- CH₃CH on the Co/Si-terminated (100) surface of CoSi: rev-vdW-DF2 d_min(C–Si), adsorbate C to surface Si 1.86 Å, d_min(C–Co), adsorbate C to surface Co 2.02 Å, d_min(H–Co), adsorbate H to surface Co 1.74 Å, r_max(C–H), adsorbate-internal bonds 1.19 Å, adsorbate C–C bond length 1.48 Å